Task: estimate the r²SCAN result for Ca6AgIn in P-6m2.
Answer: near-Fermi-level density of states (DOS, window half-width ≈ 0.2 eV) 1.180 states/eV per atom

Task: estimate the r2SCAN+rVV10 result for TiTaC2 in P4/mmm (on the lattice of VTaC2).
Answer: near-Fermi-level density of states (DOS, window half-width ≈ 0.2 eV) 0.266 states/eV per atom and avg. Fermi velocity vF 7.464 10⁵ m/s

Q: What does r²SCAN give for rhombohedral CuZnSe₂ in R3m?
A: The near-Fermi-level density of states (DOS, window half-width ≈ 0.2 eV) is 0.482 states/eV per atom and the avg. Fermi velocity vF is 4.490 10⁵ m/s.

Q: What does PBEsol give for monoclinic RuPt₂NiGe₄ in Pm (-1.5% strain applied along the [010] axis)?
A: The near-Fermi-level density of states (DOS, window half-width ≈ 0.2 eV) is 0.433 states/eV per atom, the strain energy is 0.709 meV atom⁻¹ and the uniaxial stress σ (positive in tension) is -0.796 GPa.

Task: estimate the PBEsol result for Ti3Ni3Ga2B in Amm2.
Answer: near-Fermi-level density of states (DOS, window half-width ≈ 0.2 eV) 0.745 states/eV per atom

Task: estimate the revPBE result for cubic MnCoNiGe in F-43m.
Answer: near-Fermi-level density of states (DOS, window half-width ≈ 0.2 eV) 0.908 states/eV per atom, avg. Fermi velocity vF 2.945 10⁵ m/s, spin polarisation near the Fermi level -46.86 % and maximum local spin moment 3.373 Bohr magnetons

Q: What does PBEsol give for Pb2TiTaO6 in I4/m?
A: The near-Fermi-level density of states (DOS, window half-width ≈ 0.2 eV) is 0.294 states/eV per atom.

Q: What does RPBE give for orthorhombic ordered Ta₀.₅Nb₀.₅TiSi₂ in Pmmm (under an applied pressure of 2.5 GPa)?
A: The near-Fermi-level density of states (DOS, window half-width ≈ 0.2 eV) is 0.537 states/eV per atom.